First-principles data

1. CsCu2PS4 (space group Pmn2_1): HSE06 theoretical minimum direct energy gap 2.78 eV
2. Ti4Ta2Sn3C4 (space group R3m): r²SCAN theoretical band gap 0.00 eV
3. W2NiPt3 (space group Pmm2): the RPA on formation and cohesion (on r²SCAN's orbitals) random-phase-approximation (RPA) formation energy -0.27 eV/atom, cohesive energy in the random-phase approximation 6.58 eV/atom
4. cesium silver indium chloride double perovskite: r²SCAN+rVV10 shear modulus μ 14 GPa, modulus of elasticity 38 GPa